Simulation summary

one-shot HSE06 on r2SCAN+rVV10 orbitals and geometries gives a vacuum-separated Hf₀.₅Zr₀.₅O₂ (110) slab containing 5 cation layers and constructed from the monoclinic structure (space group P21/c) (Hf and Zr in alternate planes, bare) (remark: not checked against measurements; the k-mesh can miss a band edge) an ionisation energy (face with the higher vacuum level) of 6.46 eV, an ionisation energy (face with the lower vacuum level) of 6.37 eV, an electron affinity (face with the higher vacuum level) of 1.55 eV, an electron affinity (face with the lower vacuum level) of 1.46 eV and a calculated band gap (counting any surface states) of 4.91 eV.
r2SCAN+rVV10 gives a free-standing (100) film of 4 cation layers cut from polar orthorhombic (Pca21) ZrO2 (polar axis c, in-plane lattice relaxed, with areas as cut, bare) (remark: not checked against measurements) a mean bond length of O bound to 2 cations (at the face with the higher vacuum level) of 1.97 Å, a mean Bader charge of O bound to 2 cations (at the face with the higher vacuum level) of -1.20 e, a mean bond length of O bound to 3 cations (at the face with the higher vacuum level) of 2.17 Å and a mean Bader charge of O bound to 3 cations (at the face with the higher vacuum level) of -1.36 e.
r2SCAN+rVV10 predicts that perovskite-type LaLuO₃ ((001) film at +1% biaxial strain, space group P21/m, pseudocubic axes a ≤ b) (remark: not checked against measurements) has a lattice constant a of 4.192 Å, a lattice constant b of 4.192 Å, a lattice constant c of 4.119 Å, a volume per formula unit of 72.33 Å³, a mean bond angle at the anions that join octahedra of 143.0 degrees and a largest deviation of a cell angle from 90° of 1.8 degrees.
r2SCAN with HSE06 band edges predicts that Taᵢ in c-boron nitride (remark: a lower state may be missing; the guest may have taken a host atom's site) has a highest stable charge of 5 e.
a collision-limit estimate on ωB97M-V//PBE0-D3(BJ) gives the gas-phase reaction AlHCl2 → AlCl2 + H (remark: not checked against measurements) a log10 of an upper bound on the high-pressure rate constant in s⁻¹ (200 °C) of -22.7, a log10 of an upper bound on the high-pressure rate constant in s⁻¹ (300 °C) of -15.9 and a log10 of an upper bound on the high-pressure rate constant in s⁻¹ (400 °C) of -11.0.
r2SCAN gives an O atom (bonded to 3 In and 1 Zn; 2.37 Å from the defect) at interstitial H (charge -1; as H on metal; nearest metals Zn at 1.7 Å, In at 2.2 Å, In at 2.2 Å, Ga at 2.9 Å and In at 3.3 Å) in a-InGaZnO₄ at a low density of 4.75 g/cm³ (remark: such values missed their lab check; a learned potential made the glass; usually not the lowest form at this charge; includes a lasting rearrangement of the glass; the sign means little, as η is near 1) a quadrupole coupling C_Q of ¹⁷O of -2.28 MHz and a field-gradient asymmetry η of 0.91.
r2SCAN gives the Σ61 (11 1 0)[001] symmetric tilt grain boundary in bcc Ta (remark: this method missed its lab check) a grain boundary energy of 0.934 J/m² and an excess volume per area of 0.11 Å.
transition-state theory on HSE06-D3(BJ)//r2SCAN+rVV10 gives the reaction O-[C3H9Si]* + Hf(NMe2)4 → O-Hf(NMe2)3* + [C3H9Si]NMe2 (Hf(NMe2)4 = tetrakis(dimethylamido)hafnium) at a full inhibitor layer of (diethylamino)trimethylsilane (bound by SiMe3(NEt2) + H* → SiC3H9* + C4H11N; 2.5 per nm²) on amorphous HfO₂ with 6.7 OH per 100 Å² of surface (1.19 nm² cell, gas at 10 Pa) (remark: not checked against measurements; an unconfirmed saddle; one patch of a glass that a learned potential made; other bonds change too; with estimated vibrations) a log10 of the rate constant of the reaction from the adsorbed state in s⁻¹ (250 °C) of -11.5.
RPBE on r2SCAN+rVV10 geometries predicts that one cobalt atom on an unsupported 1H-WS₂ monolayer with a pair of sulfur vacancies stacked directly above one another in the two faces (remark: not checked against measurements) has a barrier to pass through the sheet from where it lands of 2.80 eV.
r2SCAN + Landauer transport gives Cl solute at the Σ19(116)[11̄0] symmetric tilt GB in bcc Mo (interstitial, 3.27 solute atoms per nm²) (remark: this method missed its lab check on pure metals' clean boundaries; the solute changed the boundary's structure; may not be converged) a specific resistance added to the clean boundary's of 0.494 fΩ m², a specific resistance of 1.34 fΩ m², a mean electron reflection probability of 62.5 % and a Landauer conductance per area of 0.4646 ×10¹⁵ S/m².
PBEsol predicts that randomly placed interstitial C atoms in CuAl2 (I4/mcm) (2.9 per 100 lattice sites) has a root-mean-square displacement of the atoms from their lattice sites of 0.08 Å, a largest principal strain against the perfect crystal at equal volume (in any cell, uncertain by up to 2 points) of 0.5 % and a mean number of Al neighbors of an interstitial of 4.1.
LC-ωPBE-D3(BJ)/SMD//B3LYP-D4 gives the aqueous cleavage of the Ge-O bond of Ge(OH)2F-OSiH3 (a cluster model of SiGe's oxide) by H2O2 (keeping its O-O bond) (3 further explicit waters, etchant at 1 mol/L, associative path) (remark: this method missed its lab check) a Gibbs energy barrier at 25 °C (largest rise from the reactants or any minimum reached first) of 58.0 kJ/mol and a log10 of the Eyring rate per bond in s⁻¹ (25 °C, 1 mol/L of etchant) of 2.6.
rev-vdW-DF2 gives atomic Si on the Al/Co-terminated CoAl(110) surface (1.5 Si atoms/nm², most stable site) (remark: metastable, as a structure with a displaced host atom lies lower) a largest displacement of a host atom of 0.11 Å and a strain energy of the host lattice of 0.14 eV.
r2SCAN molecular dynamics predicts that a recoiling N atom in Si3N4 (β-Si3N4 structure, off the threefold axes, bonded to 3 Si, 182-atom cell at 0 K, kicked along [0.21 -0.78 0.57 1], 27° from pointing at a bonded neighbour, on a line that passes 0.8 Å from the Si atom 1.5 Å ahead) (remark: not checked against measurements) has a threshold displacement energy (for any lasting damage) of 23.7 eV and a threshold displacement energy (for a Frenkel pair, not necessarily of the struck atom) of 23.7 eV.
HSE06 predicts that Cl on As's site in free-standing monolayer arsenene (buckled honeycomb) (remark: the same atoms are lower as another defect; such sites, shapes and spins missed their lab check) has a net spin moment (charge +1) of 1 μB, a distance from the Cl atom to its nearest neighbour, As (charge +1) of 2.22 Å, a Bader charge of the Cl atom (charge +1) of -0.52 e, a net spin moment (charge 0) of 0.0 μB, a distance from the Cl atom to its nearest neighbour, As (charge 0) of 2.22 Å and a Bader charge of the Cl atom (charge 0) of -0.52 e.
RPBE-D3//r2SCAN+rVV10 gives atomic Cl adsorbed on bare hexagonal La2O3(0001) (coverage 0.83 per nm²) (remark: not checked against measurements) an adsorption energy (negative if bound) of -1.68 eV and an adsorption energy (against half a free Cl2 molecule) of -0.38 eV.
PBE0-D3(BJ)//ωB97X-D3(BJ) predicts that an intermediate of the gas-phase ligand exchange MoOF4 + AlCl3 → MoOClF3 + AlCl2F (singlet, with both the old and the new bonds) (remark: not checked against measurements) has an enthalpy at 298 K relative to the separated reactants of -101.1 kJ/mol.
RPBE-D3//r2SCAN+rVV10 predicts that RuCp2 adsorbed on fluorinated rutile TiO2(110), with 5.2 terminal F and 5.2 bridging F per nm² (coverage 0.87 per nm², intact) (remark: not checked against measurements; the gap nearly closes, so it's sensitive to the cell and method; depends on the slab's thickness; the surface is metastable, as it has a lower form) has an adsorption energy (negative if bound) of -1.08 eV.
rev-vdW-DF2 predicts that the N₂O/Pt(111) adsorption system has a shortest bond from adsorbate N to surface Pt of 2.19 Å, a N-N bond length within the adsorbate of 1.14 Å and a N-O bond length within the adsorbate of 1.18 Å.
DD-PBE0 on HSE06 geometries predicts that Ta on Si's site in diamond cubic Si (Fd-3m) (charge -1, spin 1, about Td symmetry, nucleus: Si with 4 Si at 2.35 to 2.36 Å, 7.72 Å from the atom with the most spin, mean of 12 alike) has a net spin on the atom (in its Voronoi cell) of 0.002 electrons.
HSE06-D3(BJ)//r2SCAN+rVV10 predicts that the etch step (*O)2Si(CH3)2 + HF(g) + HF(g) → (*O)SiF(CH3)2 + *OH + HF(g) (HF breaking the Si-O back bond, with a second HF as the proton's relay) on amorphous SiO2 with 4.1 Si-CH3 per nm² (at the Si that starts bonded to O at 1.64, O at 1.65, C at 1.84 and C at 1.85 Å, whose 1.65 Å bond breaks, 1.45 nm² cell) (remark: r2SCAN+rVV10 missed its lab check on barriers; may include the release of crowding strain; one patch of a glass that a learned potential made; one site of one small amorphous model) has an activation barrier (from the adsorbed state) of 1.12 eV, a transition-state energy (relative to the separated reactants) of 0.29 eV, a reverse barrier (from the adsorbed products) of 1.07 eV and an overall barrier (largest rise from any state to a later one, desorption included) of 1.14 eV.
rev-vdW-DF2 predicts that the elementary step SiBr₂Cl₂* + * → SiBr₂Cl* + Cl* on Mo₅Si₃(110) with Si termination has a Cl-Si distance in the transition state (breaking bond) of 2.23 Å, a magnitude of the transition state's imaginary frequency (rigid slab) of 68 cm-1, a net Bader charge on the adsorbate in the transition state of -0.28 e and a zero-point correction to the forward barrier of -0.02 eV.
ωB97M-V//ωB97X-D3(BJ) predicts that the gas-phase dissociative ionization e⁻ + CH2FI → CH2I⁺ + F + 2 e⁻ has a thermochemical threshold energy at 0 K of 12.99 eV.
r2SCAN+rVV10 predicts that In-doped wurtzite GaN with In on 8.33% of cation sites ((0001) film at +1% biaxial strain, one quasi-random Ga44In4N48 cell) (remark: not checked against measurements) has a static permittivity perpendicular to c (at fixed strain) of 10.14 and a static permittivity along c (at fixed strain) of 11.01.